Calculated properties

CH3O adsorbed on Ir(211) precovered with 1.6 acac per nm², 1.82 nm² cell, acac: acetylacetonate | RPBE//rev-vdW-DF2 (remark: the same calculation in rev-vdW-DF2 missed its lab check on clean surfaces; the layer has a lower arrangement that the search missed; the search may have missed a lower arrangement of the layer; the clean surface's cell may differ in width) | change in adsorption energy from the clean surface (positive if weaker) 0.13 eV